Computed values

PtPbS (P213, no. 198)
functional: DFT-r2SCAN
shear modulus: 54 GPa
Young's modulus: 140 GPa